DFT results

* ML TiOBr2 (structure type: NbOI2), polar initial guess, then relaxed: HSE06 on r2SCAN+rVV10 geometries (remark: not checked against measurements) 2D polarization (in-plane) 193 pC/m, effective charge per metal atom averaged over the polar displacement 8.9 e